Calculated properties

RPBE on r2SCAN geometries gives substitutional Si on the Ta site in amorphous Ir₄₅Ta₅₅ (avg. over sites) (remark: the same calculation in r2SCAN missed its lab check; a learned potential made the glass; only 2 sites gave a value; sites were chosen for an easy hop of the host's atom) an activation energy offset from tantalum self-diffusion by vacancy hopping (migration energy difference minus vacancy binding energy) of 0.69 eV.
RPBE on r2SCAN geometries gives substitutional P on the Ta site in amorphous Ir₄₅Ta₅₅ (avg. over sites) (remark: the same calculation in r2SCAN missed its lab check; a learned potential made the glass; only 1 site gave a value; sites were chosen for an easy hop of the host's atom) an activation energy offset from tantalum self-diffusion by vacancy hopping (migration energy difference minus vacancy binding energy) of 0.47 eV.